First-principles data

Within r2SCAN+rVV10, a shorted BaTiO3-based FeCAP (P4mm phase, (001) orientation) with Pt(001) electrodes (17 cation planes, TiO2-terminated, fcc Pt strained to the film, abrupt single-domain model, Hf in place of all the outermost cations at the top interface, polarized toward the top interface, planes counted from the interface the polarization points away from) (remark: not checked against measurements) is found to have a cation ⟨q_Bader⟩ in cation layer 13 of 2.28 e, a cation ⟨q_Bader⟩ in cation layer 14 of 1.56 e, a cation ⟨q_Bader⟩ in cation layer 15 of 2.28 e, a cation ⟨q_Bader⟩ in cation layer 16 of 1.56 e and a cation ⟨q_Bader⟩ in cation layer 17 of 2.48 e.